First-principles data

[r2SCAN+U+rVV10] K3MgMn2Cl9 in No. 164: electron band mass = 4.30 mₑ
[DFT-r2SCAN] K2PmYO4 in P2/m: m_h at 5° to [100] = 1.8 mₑ, hole effective mass along [010] = 2.2 mₑ, valence-band hole effective mass at an angle of 5° to the reciprocal axis c* = 6.9 mₑ
[DFT-r2SCAN] ZrPd5In4 in No. 123: ratio of absorption cross-section to particle volume for a small sphere suspended in water at wavelengths of 400 to 700 nm = 23 μm²/μm³, ratio of absorption cross-section to particle volume for a small sphere suspended in water at wavelengths of 700 to 1350 nm = 5.4 μm²/μm³
[GW (G0W0@r2SCAN)] Ta2O5 (tantala) in No. 12: calculated energy band gap = 4.2 eV; vs observed: Ta2O5 (phase not stated): band gap 4.2 eV (300 K)
[DFT-r2SCAN] La3PdSi2 in No. 62: electronic DOS at the Fermi energy = 0.45 per eV per atom
[DFT-r2SCAN] MgGa2Sn2 in No. 127: PDOS(E_F) of gallium 4s orbitals per eV per atom of Ga = 0.086, PDOS(E_F) of gallium 4p orbitals per eV per atom of Ga = 0.32, PDOS(E_F) of tin 5s orbitals per eV per atom of Sn = 0.082, PDOS(E_F) of tin 5p orbitals per eV per atom of Sn = 0.41
[DFT-HSE06] RaPtO3 in P63mc: calculated energy band gap = 3.7 eV
[DFT-r2SCAN] PdAg4Au4 in No. 139: mean Bader atomic volume of palladium = 16.6 Å3, mean Bader atomic volume of silver = 15.7 Å3, mean Bader atomic volume of gold = 18.7 Å3